Calculated properties

Q: What does DFT-r2SCAN give for LiSr₂IO₆ [C2/m]?
A: The formation energy is -2.03 eV per atom.